Simulation summary

At the EAM (force field) level, Ni2AgPt4 (Imm2) shows a polycrystalline shear modulus in the Voigt-Reuss-Hill approximation of 61.04 GPa, an E_Hill of 167.6 GPa, a Hill-averaged Poisson ratio of 0.373, a speed of sound (longitudinal, polycrystalline) of 4.190 km/s, a transverse wave speed cT in a polycrystalline solid of 1.885 km/s and an elastic Debye temperature θD of 263.4 K. According to PBEsol+DMFT, Hf2VS2Se4 (Cm) has a largest local d moment surviving at long times in the paramagnet of 1.171 μ_B, a max. d-shell μ_inst of 2.016 μ_B and a quasiparticle mass enhancement 1/Z of 1.908. At the r²SCAN level, LiO (P63/mmc) (starting from the wurtzite structure) shows a density of states N(E) averaged over approximately EF ± 0.2 eV of 1.127 states/eV per atom and an energy relative to the P63/mmc phase of 625.0 meV per atom. At the HSE06+D3(BJ) level, C3Se2 (Cmce) shows a theoretical Eg (direct) of 2.047 eV and a hole effective mass mh* harmonically averaged over directions of 0.602 mₑ.